| crystal | space group | theory | modulus of elasticity in shear [GPa] | tensile modulus [GPa] | Poisson ratio | calculated density [g/cc] | bulk modulus −V(∂P/∂V) [GPa] | universal anisotropy index A^U |
|---|---|---|---|---|---|---|---|---|
| tetragonal Ni2Ti2GeSb | I-42d | r²SCAN | 79.9 | 203 | 0.27 | 7.05 | 148 | 0.02 |